Calculated properties

Compound, System, Method, Remark, "log10(r_net / s⁻¹) per site at 150 °C, competing reactions neglected", "log10(r_net / s⁻¹) per site at 250 °C, competing reactions neglected", "log10(r_net / s⁻¹) per site at 350 °C, competing reactions neglected"
amorphous HfO2 with 6.7 OH per nm², "reaction O-[C3H7Cl2Si]* + HfCl4 → O-HfCl3* + [C3H7Cl2Si]Cl* at a full inhibitor layer of trichloro(propyl)silane (bound by Si(nPr)Cl3 + H* → SiC3H7Cl2* + HCl; 2.5 per nm²), less one molecule per cell,, 1.19 nm² cell, gas at 10 Pa", transition-state theory on ωB97M-V//r2SCAN+rVV10, "not checked against measurements; an unconfirmed saddle; one patch of a glass that a learned potential made; the product can fall back, so it assumes a further step that takes 1 s; with estimated vibrations", -18.0, -14.6, -12.2